## non-crystalline InGaZnO4 formed by cooling at 3 kelvin per picosecond, O atom (bonded to 1 Ga and 2 Zn; 3.70 Å from the defect) at interstitial H (charge -1; as a hydroxyl; nearest metals Ga at 2.4 Å, Zn at 2.5 Å, Zn at 2.9 Å, Zn at 2.9 Å and Ga at 3.1 Å)
LAK on r²SCAN geometries results
remark: such values missed their lab check; a learned potential made the glass; metals trap two of the electrons, and in HSE06 such forms are almost never as stable as charge +1
oxygen-17 quadrupolar coupling C_Q: 3.23 MHz